Calculated properties

Experiment gives unstrained GaSb (F-43m) a band gap of 0.73 eV (298 K). We ran HSE06 on gallium antimonide (shear strain of +0.75% between the [110] and [001] directions) and found that its calculated electronic band gap is 0.7 eV.

We ran HSE06 on CsRbGe2F6 (space group Pm) (same cell size and shape as CsKGe2F6) and found that its calculated electronic band gap is 4.9 eV.

We ran HISS on Hf2NbAl (space group P4/mmm) and found that its calculated electronic band gap is 0.0 eV.

When rock-salt tantalum monoxide is calculated with HSE06, the calculated electronic band gap is 0.0 eV.

We ran DD-r2SCANH on ordered InSe0.75S0.25 (space group R3m) ((0001) plane strained biaxially by +2%, remaining dimensions unchanged) and found that its calculated electronic band gap is 1.3 eV.

We ran B3LYP on Mg3ZnO4 (space group Cmmm) and found that its calculated electronic band gap is 5.7 eV.

We ran HSE06 on Hf2N2S (space group Immm) and found that its calculated electronic band gap is 3.2 eV.

When Ti2FeIr2CuGa2 (space group P-4m2) is calculated with HSE06, the calculated electronic band gap is 0.0 eV.